PtCuAl (space group Imm2, #44) | PBEsol | bulk modulus: 188 GPa
Sc₂VZn (space group P4/mmm, #123) | PBEsol (remark: not the ground state; doubtful) | elastic Debye temperature: 376.9 K
B20 FeSi, (001) plane strained biaxially by +3% | PBEsol | lowest optical phonon at the zone centre (negative if imaginary): 192.8 cm⁻¹
TaAuPtPd (space group I4̄m2, #119) | LDA | volume: 15.4 Å³/atom